DFT results

[DFT (r2SCAN)] Al on Zn's site near the interface of amorphous Al2O3 on amorphous InGaZn4O7, 2.4 Å into the amorphous InGaZn4O7 from interface 2, at a site bonded to 4 O (remark: one site in one model; shallow levels aren't counted): stable charge q between the valence and conduction band edges of a-InGaZn4O7 = 1 e